At the r²SCAN+D4 level, RhAsSe in P213, No. 198 shows a calculated density of 8.11 g cm⁻³ and an energy above the lowest-energy combination of other phases of 10 meV per atom. Experiment gives RhAsSe (pyrite type, Pa-3) a density of 8.16 g/cm³ (298 K, X-ray density).
According to r²SCAN+rVV10, Mo2C8O2NCl2F2 in Amm2, No. 38 has a calculated density of 3.33 g cm⁻³, an energy above the lowest-energy combination of other phases of 111 meV per atom, an atomisation energy per atom of 6.06 eV/atom and a DOS at E_F of 0.21 per eV per atom.
According to r²SCAN, Zr7NbN8 in Fm-3m, No. 225 has a calculated density of 7.37 g cm⁻³, an energy above the lowest-energy combination of other phases of 41 meV per atom, an atomisation energy per atom of 7.12 eV/atom and a DOS at E_F of 0.34 per eV per atom.
At the r²SCAN+rVV10 level, ScAlBr6 in C2, No. 5 shows a calculated density of 4.00 g cm⁻³ and an atomisation energy per atom of 3.69 eV/atom.
According to r²SCAN, TiBeC in P63/mmc, No. 194 has a calculated density of 4.42 g cm⁻³, an energy above the lowest-energy combination of other phases of 57 meV per atom, an atomisation energy per atom of 5.99 eV/atom and a DOS at E_F of 0.15 per eV per atom.
At the r²SCAN+rVV10 level, Y6OsTe2 in P-62m, No. 189 shows a calculated density of 6.73 g cm⁻³, an energy above the lowest-energy combination of other phases of -3 meV per atom, an atomisation energy per atom of 5.20 eV/atom and a DOS at E_F of 0.71 per eV per atom.
According to r²SCAN, CaAl3 in Pm-3m has a calculated density of 2.57 g cm⁻³, an energy above the lowest-energy combination of other phases of 127 meV per atom, an atomisation energy per atom of 3.37 eV/atom and a DOS at E_F of 0.27 per eV per atom.
At the r²SCAN+U level, AgCuRh2O4 in R-3m shows a calculated density of 7.48 g cm⁻³ and an energy above the lowest-energy combination of other phases of 0 meV per atom.
At the r²SCAN+rVV10 level, Li3SrNiBi5 in P21/m shows a calculated density of 8.02 g cm⁻³, an energy above the lowest-energy combination of other phases of 47 meV per atom, an atomisation energy per atom of 2.86 eV/atom and a DOS at E_F of 0.46 per eV per atom.
At the r²SCAN level, ZnBe3Se4 in P-43m, No. 215 shows a calculated density of 4.57 g cm⁻³, an energy above the lowest-energy combination of other phases of 25 meV per atom and an atomisation energy per atom of 3.76 eV/atom.
At the r²SCAN+rVV10 level, Ca3Zr2O7 in Cmcm, No. 63 shows a calculated density of 4.24 g cm⁻³, an energy above the lowest-energy combination of other phases of 66 meV per atom and an atomisation energy per atom of 6.74 eV/atom.
At the r²SCAN level, Cs2Hf7O15 in C2/m, No. 12 shows a calculated density of 7.45 g cm⁻³, an energy above the lowest-energy combination of other phases of 32 meV per atom and an atomisation energy per atom of 7.18 eV/atom.
According to r²SCAN, SrLaGaSnO6 in Pc, No. 7 has a calculated density of 6.76 g cm⁻³, an energy above the lowest-energy combination of other phases of 24 meV per atom and an atomisation energy per atom of 5.59 eV/atom.
At the r²SCAN level, Sc5CN4 in I4/m, No. 87 shows a calculated density of 4.17 g cm⁻³, an energy above the lowest-energy combination of other phases of 100 meV per atom, an atomisation energy per atom of 6.45 eV/atom and a DOS at E_F of 0.28 per eV per atom.
According to r²SCAN, ZnAl2SnAs4 in I-42m, No. 121 has a calculated density of 4.65 g cm⁻³, an energy above the lowest-energy combination of other phases of 6 meV per atom and an atomisation energy per atom of 3.35 eV/atom.
According to GGA-PBEsol, Ru2Ir in P63/mmc, No. 194 has a calculated density of 16.06 g cm⁻³ and a DOS at E_F of 1.02 per eV per atom.
According to r²SCAN, Ta2AuC in P63/mmc, No. 194 has a calculated density of 16.10 g cm⁻³, an energy above the lowest-energy combination of other phases of 33 meV per atom, an atomisation energy per atom of 7.23 eV/atom and a DOS at E_F of 0.48 per eV per atom.
At the r²SCAN level, beta-tellurium(VI) oxide shows a calculated density of 6.32 g cm⁻³ and an atomisation energy per atom of 3.63 eV/atom. Measurements on it find a density of 5.08 g/cm³ (288 to 298 K).
At the r²SCAN level, InHfN2 in R-3m, No. 166 shows a calculated density of 8.84 g cm⁻³, an atomisation energy per atom of 5.41 eV/atom and a DOS at E_F of 0.283 per eV per atom.
According to r²SCAN, Re2IrAl3Ge2 in P4mm has a calculated density of 11.58 g cm⁻³, an energy above the lowest-energy combination of other phases of 118 meV per atom, an atomisation energy per atom of 5.43 eV/atom and a DOS at E_F of 0.18 per eV per atom.
At the r²SCAN level, LiMn10As4Te4 in P-42m shows a calculated density of 5.03 g cm⁻³, an energy above the lowest-energy combination of other phases of 41 meV per atom and an atomisation energy per atom of 3.37 eV/atom.
At the r²SCAN level, BiSbS3 in C2/m, No. 12 shows a calculated density of 5.17 g cm⁻³, an energy above the lowest-energy combination of other phases of 33 meV per atom and an atomisation energy per atom of 3.07 eV/atom.
According to r²SCAN+rVV10, CaGa2As2 in R-3m, No. 166 has a calculated density of 4.83 g cm⁻³, an energy above the lowest-energy combination of other phases of -22 meV per atom and an atomisation energy per atom of 3.65 eV/atom. As measured, CaGa2As2 (trigonal) has a density of 4.793 g/cm³ (200 K, calculated from X-ray cell).
According to GGA-PBEsol, ScGeSe in P4/nmm, No. 129 has a calculated density of 5.76 g cm⁻³, an energy above the lowest-energy combination of other phases of 58 meV per atom and a DOS at E_F of 0.44 per eV per atom.
According to r²SCAN, Al2CTe in I-42d, No. 122 has a calculated density of 4.31 g cm⁻³, an energy above the lowest-energy combination of other phases of 103 meV per atom and an atomisation energy per atom of 4.53 eV/atom.
At the r²SCAN+rVV10 level, Ag2HgSiTe2Se2 in C2, No. 5 shows a calculated density of 6.44 g cm⁻³, an energy above the lowest-energy combination of other phases of 67 meV per atom and an atomisation energy per atom of 2.98 eV/atom.
According to r²SCAN, WMoO6 in P21/c (no spin) has a calculated density of 5.85 g cm⁻³ and an atomisation energy per atom of 6.02 eV/atom.
According to r²SCAN+rVV10, Hf(TeO3)2 in P21/c has a calculated density of 5.46 g cm⁻³ and an energy above the lowest-energy combination of other phases of 67 meV per atom.
According to GGA-PBEsol, Ca4TlPb3 in Im-3m, No. 229 has a calculated density of 7.09 g cm⁻³, an energy above the lowest-energy combination of other phases of 8 meV per atom and a DOS at E_F of 0.56 per eV per atom.
According to r²SCAN+rVV10, Zn2SbAs in Pca21, No. 29 has a calculated density of 6.32 g cm⁻³, an energy above the lowest-energy combination of other phases of 28 meV per atom and an atomisation energy per atom of 2.42 eV/atom.
According to r²SCAN, KNa11Al4F24 in R3, No. 146 has a calculated density of 2.95 g cm⁻³, an energy above the lowest-energy combination of other phases of 18 meV per atom and an atomisation energy per atom of 4.60 eV/atom.
According to r²SCAN, ScGaAl2O6 in Pna21, No. 33 has a calculated density of 4.37 g cm⁻³, an energy above the lowest-energy combination of other phases of 35 meV per atom and an atomisation energy per atom of 6.22 eV/atom.